Calculated properties

[HSE06] a Si vacancy near the interface of SiO2 on Si(001) under 1.5% biaxial compression, 7.7 Å into the Si from interface 1, at a site bonded to 4 Si (remark: one site in one model; this method missed its lab check; includes rebonding): vertical level above valence band of Si (charge 0 to -1) = 0.88 eV, relaxation energy after the vertical transition (charge 0 to -1) = 0.30 eV, vertical level above valence band of Si (charge -1 to 0) = 0.32 eV, relaxation energy after the vertical transition (charge -1 to 0) = 0.26 eV, mass-weighted displacement ΔQ between the charge states (0/-1) = 7.4 amu^½ Å